## atomic H adsorbed on α-quartz SiO2(0001) with 9.7 F per nm², at an adsorbate coverage of 0.70 per square nanometre
r²SCAN+rVV10 results
adsorbate charge state from Bader charge analysis (net charge, electron gain negative): 0.02 e
change in vacuum level on adsorption: -0.01 eV
unsigned net spin moment of the adsorbate by Hirshfeld population analysis: 0.90 Bohr magnetons

## bis(1-dimethylamino-2-propoxo)copper adsorbed on bare Cu(111), coverage 0.67 per nm², intact
r²SCAN+rVV10 results
remark: partly dissociated, with a bond stretched by over 18%
adsorbate charge state from Bader charge analysis (net charge, electron gain negative): -0.45 e
work function shift upon adsorption: -1.61 eV
unsigned net spin moment of the adsorbate by Hirshfeld population analysis: 0.00 Bohr magnetons

## CCHC(O)CHC adsorbed on the Ru(0001) surface
rev-vdW-DF2 results
sum of net atomic Bader charges over the adsorbate: -1.35 e
ΔΦ upon adsorption (1 adsorbate per 1.02 nm²): -0.15 eV
harmonic ν_max of the adsorbate: 3054 1/cm

## N adatom on Al/Rh-terminated RhAl(110)
rev-vdW-DF2 results
sum of net atomic Bader charges over the adsorbate: -1.73 e
ΔΦ upon adsorption (1 adsorbate per 1.01 nm²): -0.03 eV
harmonic ν_max of the adsorbate: 748 1/cm

## SiCl2 adsorbate on the NiSi(111) slab with mixed Ni–Si termination and a pre-existing Cl adlayer of 3.5 atoms/nm², in-plane cell area 1.16 nm²
rev-vdW-DF2 results
sum of net atomic Bader charges over the adsorbate: -0.09 e
adsorbate-induced work function change: 0.11 eV
harmonic ν_max of the adsorbate: 476 1/cm

## CHCHCHCHCH adsorbed on W(110)
rev-vdW-DF2 results
sum of net atomic Bader charges over the adsorbate: -1.88 e
ΔΦ upon adsorption (1 adsorbate per 1.14 nm²): -0.62 eV
harmonic ν_max of the adsorbate: 3077 1/cm

## CCCH2CH2CHCCH2CH ring adsorbed on Ir(211)
rev-vdW-DF2 results
sum of net atomic Bader charges over the adsorbate: -0.47 e
ΔΦ upon adsorption (1 adsorbate per 1.09 nm²): -0.98 eV
harmonic ν_max of the adsorbate: 3018 1/cm

## CH2CHCHC* on Si-terminated CoSi2(111)
rev-vdW-DF2 results
sum of net atomic Bader charges over the adsorbate: -1.32 e
ΔΦ upon adsorption (1 adsorbate per 1.12 nm²): -0.65 eV
harmonic ν_max of the adsorbate: 3049 1/cm

## Co(CH2CHCH)(CO)3 adsorbed on the Co(0001) surface
rev-vdW-DF2 results
sum of net atomic Bader charges over the adsorbate: -1.57 e
ΔΦ upon adsorption (1 adsorbate per 1.33 nm²): 0.02 eV
harmonic ν_max of the adsorbate: 3030 1/cm

## SiCl4/amorphous Al2O3 adsorption system with a bare substrate, molecular adsorption, coverage 0.90 nm⁻²
r²SCAN+rVV10 results
remark: one small patch, and a learned potential made the glass; at best metastable, as a reacted form is lower in r2SCAN+rVV10
adsorbate charge state from Bader charge analysis (net charge, electron gain negative): 0.01 e
change in vacuum level on adsorption: -0.63 eV

## SiF2I adsorbed on Si-terminated NiSi2(111)
rev-vdW-DF2 results
sum of net atomic Bader charges over the adsorbate: -0.24 e
ΔΦ upon adsorption (1 adsorbate per 1.15 nm²): 0.32 eV
harmonic ν_max of the adsorbate: 876 1/cm

## SiMe4 adsorbed on bare monoclinic HfO2(-111), coverage 0.76 per nm², intact
r²SCAN+rVV10 results
adsorbate charge state from Bader charge analysis (net charge, electron gain negative): 0.03 e
change in vacuum level on adsorption: -0.48 eV

## CH3 adsorbed on Al-terminated RuAl(100) precovered with 7.4 CH3 per nm², 1.07 nm² cell
rev-vdW-DF2 results
remark: the layer rearranges into a higher form than its reference, and a lower one may exist
sum of net atomic Bader charges over the adsorbate: -0.71 e
adsorbate-induced work function change: 0.10 eV
harmonic ν_max of the adsorbate: 3034 1/cm

## CH2CHCHCH adsorbed on the Rh(111) surface
rev-vdW-DF2 results
sum of net atomic Bader charges over the adsorbate: -0.26 e
ΔΦ upon adsorption (1 adsorbate per 1.01 nm²): -0.67 eV
harmonic ν_max of the adsorbate: 3039 1/cm

## Ta(CH3C(CH2)(CH3)N) adsorbed on Al-terminated Al3Ta(110)
rev-vdW-DF2 results
sum of net atomic Bader charges over the adsorbate: -1.43 e
ΔΦ upon adsorption (1 adsorbate per 1.4 nm²): 0.03 eV
harmonic ν_max of the adsorbate: 3010 1/cm

## BH2 adsorbed on B-precovered Mo(110) with 23.2 B atoms per nm², in-plane cell area 1.12 nm²
rev-vdW-DF2 results
remark: an adsorbed state may be short-lived
sum of net atomic Bader charges over the adsorbate: 0.17 e
adsorbate-induced work function change: -0.01 eV
harmonic ν_max of the adsorbate: 2612 1/cm

## Hf(OMe)4 adsorbed on amorphous Si2N2O with 1.7 NH2, 3.4 OH and 3.4 NH per nm², molecular adsorption, coverage 0.85 nm⁻²
r²SCAN+rVV10 results
remark: one small patch, and a learned potential made the glass; the surface is metastable, as it has a lower form
adsorbate charge state from Bader charge analysis (net charge, electron gain negative): 0.01 e
change in vacuum level on adsorption: -0.36 eV

## cyclo[CH2CH2CH2CHCHCH]* on Si-terminated Mo5Si3(110)
rev-vdW-DF2 results
sum of net atomic Bader charges over the adsorbate: -1.48 e
ΔΦ upon adsorption (1 adsorbate per 1.01 nm²): -0.46 eV
harmonic ν_max of the adsorbate: 2962 1/cm

## substrate-free MoS2 monolayer with sulfur vacancies on 1/16 of its top-face S sites and adsorbed BF3, molecular adsorption, coverage 0.72 nm⁻²
r²SCAN+rVV10 results
adsorbate charge state from Bader charge analysis (net charge, electron gain negative): -0.04 e
change in vacuum level on adsorption: 0.04 eV

## H2 on the Ge(100)-(2×1):Cl surface, one Cl on every dimer atom, molecular adsorption, coverage 0.78 nm⁻²
r²SCAN+rVV10 results
adsorbate charge state from Bader charge analysis (net charge, electron gain negative): 0.00 e
change in vacuum level on adsorption: 0.00 eV

## Zr(NEtMe)4 adsorbed on Si0.5Ge0.5(100)-(2×1), with one H on each dimer atom, coverage 0.41 per nm², intact
r²SCAN+rVV10 results
remark: one random arrangement of the alloy
adsorbate charge state from Bader charge analysis (net charge, electron gain negative): -0.01 e
change in vacuum level on adsorption: -0.15 eV

## SiCl4 on Si(110) terminated by one H atom per surface Si atom, molecular adsorption, coverage 0.80 nm⁻²
r²SCAN+rVV10 results
adsorbate charge state from Bader charge analysis (net charge, electron gain negative): -0.01 e
change in vacuum level on adsorption: -0.03 eV

## SiCl4 adsorbed on bare anatase TiO2(001), coverage 0.78 per nm², intact
r²SCAN+rVV10 results
remark: the real surface's reconstruction is left out; at best metastable, as a reacted form is lower in r2SCAN+rVV10
adsorbate charge state from Bader charge analysis (net charge, electron gain negative): 0.14 e
change in vacuum level on adsorption: 0.73 eV

## AlMe3 adsorbed on AlN(10-10), with one F on each top Al and one H on each top N, molecular adsorption, coverage 1.08 nm⁻²
r²SCAN+rVV10 results
adsorbate charge state from Bader charge analysis (net charge, electron gain negative): 0.07 e
change in vacuum level on adsorption: 0.31 eV